| formula | symmetry | case | functional | remark | E_surf [J/m^2] | experiment |
|---|---|---|---|---|---|---|
| (010) ordered In0.4Ga0.2Al0.4P surface | Cm | t_film = 7.9 Å | PET-OMat-S (machine-learned potential) | - | 0.70 | - |
| (100) Al2GaP2N surface | Imm2 | t_film = 7.2 Å | PET-OMAD-S (machine-learned potential) | - | 0.97 | - |
| (100) marcasite-type RuAs2 surface | Pnnm | t_film = 8.1 Å | DFT-PBE | doubtful: it includes the strain energy of another functional's geometry | 1.96 | - |
| InBP2 | P3m1 | (11-20) surface, 5.4 Å film | DFT-PBEsol | - | 0.34 | - |
| (11-20) delta-WN surface | - | t_film = 7.2 Å | DFT-PBE | - | 1.76 | - |
| Cd4HgS5 | I-4m2 | (100) surface, 6.3 Å film | PET-OMAD-S (machine-learned potential) | - | 0.41 | - |
| (11-20) GeSiCSn surface | R3m | t_film = 3.8 Å | DFT-PBE | - | 0.78 | - |
| (11-20) ordered Mg0.5Hg0.5Se surface | P3m1 | t_film = 6.4 Å | MACE-MPA-0 (machine-learned potential) | - | 0.28 | - |
| (001) fcc Ag surface | - | t_film = 8.2 Å | SCC-DFTB (tight binding) | - | 1.19 | Ag (Fm-3m): mean surface energy 1.1 J/m² (solid-vapour, at the melting point) |
| (010) Ni2CoFe5 surface | Cmm2 | t_film = 3.8 Å | MACE-MPA-0 (machine-learned potential) | - | 2.13 | - |
| (101) ordered Pb2Si0.5Ge0.5 surface | P4/mmm | t_film = 16.6 Å | PW91 | doubtful: it includes the strain energy of another functional's geometry | 0.37 | - |
| (101) Ta2Si surface | I4/mcm | t_film = 5.9 Å | DFT-r2SCAN | doubtful: it includes the strain energy of another functional's geometry | 2.76 | - |